Simulation summary

formula	space group	case	method	remark	result
cubic Cu	Fm$\bar{3}$m	cleavage along a (100) plane doped with Zr at Cu sites, 3.92 Zr atoms/nm² (1 per 4 primitive surface cells), charge-neutral supercell, cleaved between atomic layers 1.79 Å apart	r²SCAN+rVV10 on r²SCAN geometries	not checked against measurements	relaxed work of separation W$_{sep}$ (both surfaces combined) 3.67 J/m^2
beta-Si$_{3}$N$_{4}$	P6$_{3}$/m	C-for-N substitution neighboring the N vacancy (C$_{\mathrm{N}}$–V$_{\mathrm{N}}$), N sites: CN = 3 to Si, d$_{avg}$ = 1.74 Å, and CN = 3 to Si, d$_{avg}$ = 1.74 Å, M = 1 μB (q = -1), 0 μB (q = -2), metastable at q = -1	HSE	the pair isn't bound at some charges; such values missed their lab check	Franck–Condon relaxation energy in charge state -1 after a vertical transition from charge state -2 0.92 eV; Huang–Rhys factor on the q = -1 potential energy surface, starting from the q = -2 structure 18; effective phonon energy at charge -1, -1/-2 configuration coordinate 44 meV; Franck–Condon relaxation energy in charge state -2 after a vertical transition from charge state -1 0.96 eV; Huang–Rhys factor on the q = -2 potential energy surface, starting from the q = -1 structure 17; effective phonon energy at charge -2, -1/-2 configuration coordinate 51 meV
Cu monomer at a close-packed step on V(110)	-	-	GGA-PBEsol	-	adsorption energy difference between the foot of the step and the terrace (step minus terrace, negative if the step is favored) -0.437 eV
tetragonal rutile SnO$_{2}$	-	Co-for-Sn substitution (Co$_{\mathrm{Sn}}$), most favourable atomic arrangement for each defect charge	HSE	the supercell may bias an open shell's anisotropy; not checked against measurements	dE_f/dε_∥ ((001) biaxial strain, tension positive, charge state -1, E$_{F}$ = E$_{VBM}$) 52 meV/%; strain sensitivity of the charged-state formation energy at the VBM, q = -1, uniaxial tensile stress along [100], signed per unit tensile strain 11 meV/%
hexagonal SiC	P6$_{3}$mc	F interstitial at the C-core 30° basal Shockley partial dislocation, 4H polytype, Burgers vector 1/3⟨1-100⟩, line along ⟨11-20⟩, glide plane (0001), core structure: glide set, with its core atoms paired along the line, one defect per 12.3 Å of line	r²SCAN	-	nearest-neighbour distance of F in the bulk, charge state -1 1.86 Å; q_Löwdin(F), bulk, defect charge -1 -0.44 e
the reaction CO2* → CO* + O* on Si-terminated tetragonal MoSi2(112) precovered with 9.7 CO per nm²	-	1.24 nm² cell	r²SCAN+rVV10//rev-vdW-DF2	the same calculation in rev-vdW-DF2 missed its lab check on clean surfaces' barriers; the layer has a lower arrangement that the search missed; the surface itself rearranges; the layer rearranges into a higher form than its reference, and a lower one may exist; may include a further rebuilding of the surface; the top lies below the separated reactants or products	apparent activation barrier, referenced to the gas-phase reactant -0.21 eV; TS energy shift, covered minus clean surface, gas-referenced 0.01 eV
product complex of the gas-phase protolysis Cu(iPr-amd) + CH3CH(CH3)OH → Cu(CH3CH(CH3)O) + HiPr-amd	-	singlet; HiPr-amd: N,N'-diisopropylacetamidine, iPr-amd: N,N'-diisopropylacetamidinate	r²SCAN-D4//ωB97X-D3(BJ)	not checked against measurements	enthalpy relative to the separated reactants at 298 K -177.2 kJ mol⁻¹
ZrBr* on Si-terminated ZrSi$_{2}$(021) (c < a < b)	-	-	r²SCAN+rVV10//rev-vdW-DF2	the same calculation in rev-vdW-DF2 missed its lab check	formation energy relative to Zr(s), HBr(g) and H$_{2}$(g) -3.04 eV
amorphous In-Ga-O with In:Ga = 3:1	-	O atom (bonded to 4 In; 3.93 Å from the defect) at interstitial H (charge -1; as H on metal; nearest metals In at 1.7 Å, In at 2.0 Å, In at 3.0 Å, In at 3.3 Å and In at 3.4 Å)	HSE06 on r²SCAN geometries	such values missed their lab check; a learned potential made the glass; usually not the lowest form at this charge	¹⁷O quadrupolar coupling constant C_Q -3.24 MHz
hydroxylated (001) surface of monoclinic ZrO$_{2}$ with 7.5 bridging OH groups per nm²	-	band of the O-H stretch of hydrogen-bonded OH bonded to two Zr (the lower in wavenumber of 2 such; one mode per cell) at the reacting site after the step O-H* + SiMe3(NMe2) → O-SiMe3* + HNMe2, A$_{cell}$ = 1.1 nm²	rev-vdW-DF2	not checked against measurements; the product may have lower forms	integrated IR absorption intensity per cell, polarised along the surface normal 3.8 km/mol
alpha-Al2O3	R-3c	Re on Al's site, net spin 1 μB at charge -3 and 0 μB at charge -4	HISS	one charge is never the lowest (negative U); an unsure charge correction; such values missed their lab check	vertical PL energy, conduction band electron captured by the defect at q = -3 0.49 eV; vertical defect-to-conduction-band transition energy, initial charge -4 3.18 eV; vertical luminescence energy for valence-band hole capture, initial defect charge -4 6.26 eV; vertical absorption energy for exciting a valence band electron to the defect at charge -3 8.95 eV
Mn at the Ir(111)/TiN(111) coincidence interface with N-terminated TiN	-	lowest-energy interstitial site, 1 solute per 1.02 nm², 16:13 surface-cell coincidence, twist 13.9°, TiN strain 0.8% and 0.8%	r²SCAN	not checked against measurements; an idealized interface, with no sites tried inside the TiN	energy change on moving the solute from a substitutional site in bulk Ir to the segregation site -0.90 eV
hydroxylated monoclinic HfO2(001), with 7.6 bridging OH per nm²	-	surface O atom (bonded to 2 Hf, and to Hf of the adsorbate; 0.3 Å below the adsorbate-free surface's top heavy atom) beside intact adsorbed HfCl4, coverage 0.95 per nm²	PBEsol ΔSCF on r²SCAN+rVV10 geometries	its lab check passed, but had no case like this; partly dissociated, with a bond stretched by over 18%	O 1s core-level binding energy (CLBE, from the surface's pre-adsorption vacuum level, aligned to one measured peak) 535.38 eV; O 1s binding energy shift relative to the substrate peak -0.02 eV
cubic GaP	F$\bar{4}$3m	struck P lattice atom, 144-atom cell, T = 0 K, struck atom bound to 4 Ga atoms, initial momentum tilted about 3° from [100] and 52° from the direction of a bonding partner, Ga atom 4.2 Å forward along the recoil axis at a lateral offset of 1.8 Å	r²SCAN molecular dynamics	-	maximum PKA displacement at a recoil energy of 6.91 eV 1.37 Å; maximum PKA displacement at a recoil energy of 9.95 eV 2.33 Å; maximum PKA displacement at a recoil energy of 11.9 eV 2.89 Å; maximum PKA displacement at a recoil energy of 13.1 eV 4.66 Å; maximum PKA displacement at a recoil energy of 14.3 eV 5.08 Å
clean NiSi(010) (Pnma setting, b the shortest axis)	-	surface Ni atom (bonded to 4 Si, and to N of the adsorbate; 0.2 Å above the adsorbate-free surface's top heavy atom; one of 2 alike) beside intact adsorbed Sn(NMe2)4, areal coverage of 0.44 per square nanometer	RPBE ΔSCF on r²SCAN+rVV10 geometries	its lab check passed, but had no case like this; the thin slab distorts; the surface is metastable, as it has a lower form; at best metastable, as a reacted form is lower	Ni 2p3/2 binding energy shift relative to the substrate peak -0.71 eV
dissociation SiH$_{3}$Cl* → SiH$_{3}$* + Cl* on the mixed Ru/Si-terminated RuSi(110) surface (CsCl structure) precovered with 2.1 tmm per nm²	-	0.97 nm² cell, tmm: trimethylenemethane	harmonic transition-state theory on r²SCAN+rVV10//rev-vdW-DF2	the same calculation in rev-vdW-DF2 missed its lab check on clean surfaces' barriers; the barrier may be too high, as the path starts above the reactants' lowest state; the path may rise further; only an estimate, as no saddle converged	log10 of the backward rate constant in site⁻¹ s⁻¹ at 300 °C and unit coverages 5.6; log10(reaction probability per collision from the gas) at 300 °C, site blocking by the layer ignored 0.0
bare Ni(111)	-	ordered monolayer of the alkyne C20H38 (R-C≡CH → RCC* + ½ H2, R = octadecyl), 3.85 molecules per nm², 1 per cell	BEEF-vdW on rev-vdW-DF2 geometries	this kind of calculation missed its lab check; such changes were mostly too negative	WF shift vs. uncoated substrate -1.24 eV
tetragonal Al$_{2}$SbAs	P$\bar{4}$m2	Mo-for-Al substitution (Mo$_{\mathrm{Al}}$), ordered structure, atoms exchanged with the bulk elements	HSE	a hybrid suits this metal reservoir poorly; not checked against measurements	formation energy for E$_{F}$ in the middle of the band gap 2.84 eV; q minimizing the formation energy E$_{f}$(q) at E$_{F}$ = E$_{g}$/2 above the VBM 0.00 e; E$_{form}$ at the VBM (q = +1) 2.33 eV; E$_{form}$ at the VBM (q = 0) 2.84 eV
hexagonal YAl$_{3}$	P6$_{3}$/mmc	Al randomly substituted for Y, Y-site fraction 25%, overall site fraction 6.2/100	GGA-PBEsol	-	ρ 3.45 g/cc; volume change relative to the perfect crystal with the same number of lattice sites (uncertainty at least 0.5 percentage points) -3.2 %
antiferrodistortive TiSrO$_{3}$	-	vanadium-for-Ti substitution, spin magnetic moments of 1 and 2 μB in charge states 0 and -1, respectively	r²SCAN	depends on the cell's size; may include a distortion of the host itself; such energies were too low in their lab check	vertical defect-to-conduction-band transition energy, initial charge -1 0.99 eV; vertical luminescence energy for valence-band hole capture, initial defect charge -1 1.31 eV
single Ti adatom on bare rutile TiO2(110)	-	adsorption only, no surface reaction	r²SCAN+rVV10	this method missed its lab check; the intact adatom is only metastable; depends on the slab's thickness	−E$_{ads}$, relative to the free atom (positive for stable adsorption) 5.24 eV
interstitial H near the interface of SiO2 on GaN(1-100)	-	2.9 Å into the amorphous SiO2 from interface 2, bonded to 1 O at charge +1, bonded to 2 Ga at charge -1	HISS	one site in one model; a metastable level in HSE06; its depth differs with its charge; the same calculation in HSE06 missed its lab check	Fermi level position above the GaN VBM where the stable charge state changes between 0 and -1 2.93 eV
Al vacancy at the 180° domain wall on (21$\bar{3}$0) in wurtzite AlN	-	IDB* domain wall, kink-to-kink distance 2½ cells, step carried by the kinks already present, charge state q = -3, planar defect density of 1 per 123 Å² of wall	LDA on r²SCAN+rVV10 geometries	not checked against measurements; the wall is held partway through a step, so it depends on the defects' spacing; uncorrected for its images' field, which can attract the wall	defect binding energy at the domain wall, where positive values favor binding 0.794 eV
substitutional C on the Si site with added H near the SiO$_{2}$/4H-SiC{0001} interface	-	in the 4H-SiC, 1.4 Å away from interface 2 with SiO$_{2}$, C face (000$\bar{1}$)	HISS	one site in one model; shallow levels aren't counted; includes a wider rearrangement of the stack; its depth differs with its charge	trap charge state in equilibrium with E$_{F}$ at E$_{v}$ of 4H-SiC 3 e; lowest-formation-energy charge state at the 4H-SiC conduction band minimum -1 e